First-principles data

Compound, Case, Functional, Remark, Result
amorphous SiO2 with 4.1 OH per nm², "reaction O-[C5H13O2Si]* + HfCl4 → O-HfCl3* + [C5H13O2Si]Cl at a full inhibitor layer of trimethoxy(propyl)silane (bound by Si(nPr)(OMe)3 + H* → SiC5H13O2* + CH4O; 2.8 per nm²), less one molecule per cell,, 1.45 nm² cell", HSE06-D3(BJ)//r²SCAN+rVV10, not checked against measurements; an unconfirmed saddle; one patch of a glass that a learned potential made; the slab has a lower form, apparent barrier (transition state vs. separated reactants) 0.89 eV; activation barrier from the adsorbed state 2.24 eV
amorphous HfO₂ with 6.7 OH/nm², "reaction [CH3O3S]* + HfCp(NMe2)3 → NMe2* + [CH3O3S]Hf(C5H5)(NMe2)2* (HfCp(NMe2)3 = (cyclopentadienyl)tris(dimethylamido)hafnium) at a full inhibitor layer of methanesulfonic acid (bound by MeSO3H + OH* → CH3SO3* + H2O; 4.2 per nm²), less one molecule per cell,, cell footprint 1.19 nm²", r²SCAN+rVV10, "not checked against measurements; from a constrained structure, not a true saddle; one patch of a glass that a learned potential made; the reference layer relaxed to a lower form", apparent barrier (transition state vs. separated reactants) 0.85 eV; activation barrier from the adsorbed state 1.77 eV
amorphous Al2O3 with 7.2 OH per nm², "reaction OctPO3H2 → C8H18O3P* + H* (by O-H scission; OctPO3H2 = octylphosphonic acid), 2.22 nm² cell", r²SCAN+rVV10, this method missed its lab check on barriers; one patch of a glass that a learned potential made; other bonds change too; the slab has a lower form, apparent barrier (transition state vs. separated reactants) -2.25 eV
clean W(110), "reaction MoOCl4 → MoOCl3* + Cl* at a full inhibitor layer of trimethoxy(propyl)silane (bound by Si(nPr)(OMe)3 → SiC5H13O2* + CH2O* + ½ H2; 2.0 per nm²), less one molecule per cell,, cell footprint 1.48 nm²", optB88-vdW//r²SCAN+rVV10, not checked against measurements; an unconfirmed saddle; other bonds change too; the reference layer relaxed to a lower form, apparent barrier (transition state vs. separated reactants) -5.76 eV; activation barrier from the adsorbed state 0.13 eV
bare Ru(0001), "reaction Ru(chd)(CO)3 → Ru(chd)(CO)3* (between the inhibitors; Ru(chd)(CO)3 = tricarbonyl(1,3-cyclohexadiene)ruthenium) at a full inhibitor layer of bis(dimethylamino)dimethylsilane (bound by SiMe2(NMe2)2 → SiC6H17N2* + ½ H2; 1.9 per nm²), 1.57 nm² cell", rev-vdW-DF2//r²SCAN+rVV10, "not checked against measurements; the inhibitors move aside, over an unknown barrier; the top may be a constrained point on the way into the layer", apparent barrier (transition state vs. separated reactants) 0.59 eV; activation barrier from the adsorbed state 1.08 eV
non-crystalline Si₃N₄ with 4.3 surface NH₂ and 4.3 surface NH per square nanometer, "reaction N-H* + APTES → N-Si(OEt)2(C3H8N)* + EtOH (APTES = (3-aminopropyl)triethoxysilane), cell footprint 1.16 nm²", HSE06-D3(BJ)//r²SCAN+rVV10, r2SCAN+rVV10 missed its lab check on barriers; a higher saddle may lie on the way; its edge-sharing tetrahedra may be unusually reactive; one patch of a glass that a learned potential made; the slab has a lower form, apparent barrier (transition state vs. separated reactants) 0.04 eV